First-principles data

[PBEsol] rock-salt TaC (Fm-3m), diffusion of Ta-site Ni via Ta vacancies, path: the lowest for long-range travel (remark: a rival form or path lies close; not checked against measurements): lowest principal value of the saddle's elastic dipole less the ground state's orientation average (positive if it expands the crystal) = 4.2 eV, middle principal value of the saddle's elastic dipole less the ground state's orientation average (positive if it expands the crystal) = 12.5 eV, highest principal value of the saddle's elastic dipole less the ground state's orientation average (positive if it expands the crystal) = 27.0 eV